Computed values

1. Ag2CdSiTe2Se2 (C2): hybrid DFT (HSE06) calculated VBM–CBM gap 1.33 eV
2. Fr2SbH (Cmcm): hybrid DFT (HSE06) calculated VBM–CBM gap 0.98 eV
3. YAlAs2 (Pmn21): r2SCAN+rVV10 calculated VBM–CBM gap 0.00 eV
4. MgSO4 (Cmcm): hybrid DFT (HSE06) calculated VBM–CBM gap 7.87 eV
5. GeIn₂S₅ (P6₃/mmc): r2SCAN+rVV10 calculated VBM–CBM gap 0.81 eV
6. lanthanum fluoride (P6₃/mmc): DD-RSH-CAM with spin-orbit coupling calculated VBM–CBM gap 12.60 eV [experiment: LaF3 (P-3c1): band gap = 9.7 eV]
7. Fe₃RuSc₂ (P6₃/mmc): DFT (r2SCAN) calculated VBM–CBM gap 0.00 eV
8. MgScHfTiO6 (R3): r2SCANh calculated VBM–CBM gap 2.02 eV
9. AlBFePd₆ (P4/n): DFT (r2SCAN) calculated VBM–CBM gap 0.00 eV
10. YSn2TaN4 (Pbca): r2SCAN+rVV10 calculated VBM–CBM gap 0.37 eV
11. AgCuPtS₂ (P-4m2): r2SCAN+rVV10 calculated VBM–CBM gap 0.00 eV
12. Hf₂N₂Se (Immm): evGW0 calculated VBM–CBM gap 3.37 eV
13. vanadium pentoxide (C2/m): r2SCAN+rVV10 calculated VBM–CBM gap 2.32 eV [experiment: V2O5 (phase not stated): optical gap = 2.2 eV (undoped)]
14. corundum-type iridium(III) oxide: hybrid DFT (HSE06) calculated VBM–CBM gap 2.62 eV
15. BaBeC₂O₆ (I-42d): hybrid DFT (HSE06) calculated VBM–CBM gap 6.55 eV
16. Be6SiP2S (P-4m2): hybrid DFT (HSE06) calculated VBM–CBM gap 0.83 eV